VPd5Au2 (space group I4/mmm) | r2SCAN-L (remark: doubtful: it includes the strain energy of another functional's geometry) | formation enthalpy -0.14 eV/atom
vacancy-ordered double perovskite rubidium hexachlorozirconate (space group Fm-3m) | SevenNet-0 (machine-learned potential) | formation enthalpy -2.04 eV/atom
In3S2SeTe (space group P-1) | DFT (LDA) (remark: doubtful: it includes the strain energy of another functional's geometry) | formation enthalpy -0.56 eV/atom
CuIr2Al4 (space group P4/mmm) | DFT-PBEsol | formation enthalpy -0.55 eV/atom
AsGaIn4PSb3 (space group Pm) | DFT-PBEsol | formation enthalpy -0.09 eV/atom
N5Ta4 (space group I4/m) | DFT-HSE06 (remark: doubtful: it includes the strain energy of another functional's geometry) | formation enthalpy -1.17 eV/atom
Ag8Pd (space group I4/mmm) | DFT-HSE06 (remark: doubtful: it includes the strain energy of another functional's geometry) | formation enthalpy -0.05 eV/atom
Al2Au8Y (space group C2/m) | DFT-HSE06 (remark: doubtful: it includes the strain energy of another functional's geometry) | formation enthalpy -0.42 eV/atom
Hf4N4Nb (space group I4/m) | DFT-HSE06 (remark: doubtful: it includes the strain energy of another functional's geometry) | formation enthalpy -1.56 eV/atom
Al10As5Bi3In2P4 (space group P1) | DFT-r2SCAN (remark: doubtful: it includes the strain energy of another functional's geometry) | formation enthalpy -0.41 eV/atom
Zn3HgSSeTe2 (space group Fmm2) | PET-OMat-S (machine-learned potential) | formation enthalpy -0.46 eV/atom
Ga3InSe3Te (space group Cm) | PBEsol+D3(BJ) (remark: doubtful: it includes the strain energy of another functional's geometry) | formation enthalpy -0.38 eV/atom
magnesium tetraboride (MgB4) (space group Pnma) | SCAN (remark: doubtful: it includes the strain energy of another functional's geometry) | formation enthalpy -0.16 eV/atom [measured: formation enthalpy -25.1 kcal/mol, or -0.218 eV/atom (298 K, high-temperature equilibrium)]
Ba3In7Mg2 (space group R-3m) | PET-OMat-S (machine-learned potential) | formation enthalpy -0.39 eV/atom
GeInTe3 (space group P-31m) | vdW-DF-cx | formation enthalpy -0.18 eV/atom
Ge3Hf2SiTa4 (space group Amm2) | PET-MAD-S 1.6 (machine-learned potential) | formation enthalpy -0.52 eV/atom
CaI6Th (space group C2/m) | rVV10 | formation enthalpy -1.73 eV/atom
Pb3SSe2SnTe (space group C2/m) | DFT-r2SCAN | formation enthalpy -0.54 eV/atom
Ba2MgSn6 (space group P-3m1) | r2SCAN+rVV10+SOC (remark: doubtful: it includes the strain energy of another functional's geometry) | formation enthalpy -0.52 eV/atom
dicobalt boride (Co2B) (space group I4/mcm) | DFT-PBEsol | formation enthalpy -0.31 eV/atom
Mg2LaPd (space group Cmcm) | optB88-vdW (remark: doubtful: it includes the strain energy of another functional's geometry) | formation enthalpy -0.54 eV/atom
V-phase AlSc2Si2 | DFT-PBEsol | formation enthalpy -0.77 eV/atom
BrCa2H3 (space group P-3m1) | DFT-HSE06 | formation enthalpy -1.02 eV/atom
AuCoO2 (space group R-3m) | DFT-HSE06 (remark: doubtful: it includes the strain energy of another functional's geometry) | formation enthalpy -0.88 eV/atom